Computed values

Tungsten on the scandium site (next to 3 As, 2 S and 1 Sb) in As₃S₂SbSc₆ (space group P-1, no. 2) (substitution level 1/18) was studied in r²SCAN+SOC (remark: doubtful: it includes the strain energy of another functional's geometry), where its substitution energy equals 4.9 eV. A neutral Cd-on-Al antisite (site 1 of 2) in CdAl2S3Se (space group P1) (35-atom cell) was studied in r2SCAN, where its calculated largest E_g near the Fermi energy equals 2.807 eV and its calculated occupied-unoccupied gap equals 0.000 eV. The neutral copper vacancy (site 2 of 3) in Cu₉Zn₂Zr (space group C2/m, no. 12) (periodic cell with 36 atoms) was studied in HSE06, where its D(E) averaged from about 0.4 eV below to about 0.4 eV above E_F equals 0.389 states/eV per atom. Within PBEsol+D3, a thin film exposing the (100) face of Au₂CaSi₂ (slab thickness of about 11 Å) is found to have a calculated energy gap of 0.0 eV. SnGeS2Se2 (space group P222) was studied in LDA, where its electron effective mass equals 0.42 m₀. Within PBEsol, Pu4SeS3 (space group Pm-3m) is found to have a unit cell dimension a of 5.582 Å. Al₅Ni₄Ru (space group C2/m, no. 12) was studied in WC, where its D(E) averaged from about 0.2 eV below to about 0.2 eV above E_F equals 0.489 states/eV per atom. a 6R-CaSi₂(11-20) slab (space group R-3m, no. 166) (3.9 Å thick film) was studied in r2SCAN, where its γ_surf equals 0.9 J/m2. Within HSE06, Pb7S3Se3Te (space group P1) is found to have a calculated largest E_g near the Fermi energy of 0.866 eV and a calculated occupied-unoccupied gap of 0.866 eV. Within PBEsol, a GeS₂(100) slab (space group Fdd2, no. 43) (11.9 Å thick film) (remark: doubtful: the cells may differ in a second way, such as a distortion that only some of them made, so their differences needn't come from the stated change) is found to have an EA of 4.5 eV. Within BEEF-vdW, molybdenum on the tantalum site in S₄TaTl₃ (space group I-43m, no. 217) (substitution level 1/4) is found to have a substitution energy of 2.2 eV. Sn substituting for In (14-fold site) in Ca4MgIn3 (space group R-3m) (1 in 12) was studied in PBEsol, where its substitution energy equals -0.5 eV. Within HSE06, the (010) surface of LaRuSi2 (space group P21/m) (6.1 Å film) is found to have a calculated energy gap of 0.0 eV. Within LDA, neutral antisite tin on the germanium sublattice (site 4 of 5) in Ge₇Se₇SnTe (space group Pmm2, no. 25) (32 atoms per supercell, pure elements as reference) (remark: doubtful: it includes the strain energy of another functional's geometry) is found to have a ΔE_f of -0.3 eV. Co₃Ir₆ScZr₂ (space group C2/m, no. 12) was studied in PET-OMat-S (machine-learned potential), where its G_VRH equals 114.0 GPa, its isotropic Young's modulus in the Voigt–Reuss–Hill (VRH) scheme equals 292.5 GPa, its maximum zone-centre phonon frequency ω_max of the modelled cell equals 282.5 cm-1, its Poisson's ratio from the Hill-averaged bulk and shear moduli equals 0.283, its longitudinal wave speed c_L in a polycrystal equals 5.071 km s⁻¹ and its polycrystalline transverse sound velocity equals 2.791 km s⁻¹. Within r2SCAN, the neutral rhodium vacancy in half-Heusler AsHfRh (space group F-43m, no. 216) (24 atoms per supercell, pure elements as reference) is found to have a ΔE_f of 2.6 eV. Within r2SCAN, nickel on the niobium site in L10 IrNb (substitution level 1/16) is found to have a unit cell dimension a of 2.859 Å, a lattice parameter c of 3.838 Å, an average distance from the dopant site to its 12 nearest neighbors of 2.723 Å and a volume change per atom of -0.993 %. Within PBEsol, neutral antisite zinc on the hafnium sublattice in CuHf₂Zn₆ (space group P-3m1, no. 164) (27 atoms per supercell, pure elements as reference) is found to have a ΔE_f of 1.3 eV. Germanium on the aluminum site in B2 AlPd (substitution level 1/16) was studied in PBEsol, where its substitution energy equals 1.4 eV. Within HSE06, a thin film exposing the (110) face of Al₄Co₅Fe (~8 Å thick, outermost Al replaced by Sn) (remark: doubtful) is found to have a work function Φ of 4.3 eV. Within r2SCAN, the neutral lanthanum self-interstitial in AlCrLa₃S₇ (space group P6₃, no. 173) (periodic cell with 24 atoms) is found to have a total spin magnetic moment of the cell of 9 Bohr magnetons and a maximum atom-resolved spin moment of 3.768 Bohr magnetons. CGe₂Si₂Sn₃ (space group Cm, no. 8) was studied in PBEsol, where its Ge₃Sn₃Si₂–C₃Sn₃Si₂ mixing energy (Cm endmembers as reference) equals 47.91 meV atom⁻¹. NbO₅Ta (space group Cm, no. 8) was studied in LDA (remark: doubtful: it includes the strain energy of another functional's geometry), where its Ta₂O₅–Nb₂O₅ mixing energy (C2/m endmembers as reference) equals 3.144 meV atom⁻¹. The neutral arsenic vacancy (next to 4 Al) in Al₃As₂InP₂ (space group Amm2, no. 38) (periodic cell with 32 atoms) was studied in GW (G₀W₀@r²SCAN), where its calculated occupied-unoccupied gap equals 0.458 eV.